Computed values

[PBEsol on HSE06 geometries] wurtzite GaN (space group P6₃mc), substitutional osmium on the gallium site (Os_Ga), charge +3, spin 1, about C3v symmetry, nucleus: Ga with 4 N at 1.91 to 2.09 Å, 3.24 Å from the atom with the most spin, mean of 3 alike (remark: the isotropic part lacks core polarization): A_iso(⁶⁹Ga) = 30.8 MHz, dipolar hyperfine coupling T(⁶⁹Ga) (A∥ = A_iso + 2T) = 4.39 MHz
[PBEsol on HSE06 geometries] ZB AsGa, substitutional sodium on the gallium site (Na_Ga), charge -1, spin 1/2, about C3v symmetry, nucleus: Ga with 4 As at 2.45 to 2.46 Å, 4.2 Å from the atom with the most spin, mean of 3 alike (remark: the isotropic part lacks core polarization): A_iso(⁶⁹Ga) = -5.77 MHz, dipolar hyperfine coupling T(⁶⁹Ga) (A∥ = A_iso + 2T) = -0.32 MHz
[HSE06] β-Ga2O3 (space group C2/m), Li on Ga's site next to Zn on Ga's site, charge 0, spin 1/2, on the Ga site with 4 O at a mean 1.84 Å and the Ga site with 4 O at a mean 1.84 Å, about C1 symmetry, nucleus: Ga with 6 O at 1.96 to 2.09 Å, 3.28 Å from the atom with the most spin (remark: the isotropic part lacks core polarization): A_iso(⁶⁹Ga) = -30.2 MHz, dipolar hyperfine coupling T(⁶⁹Ga) (A∥ = A_iso + 2T) = -0.29 MHz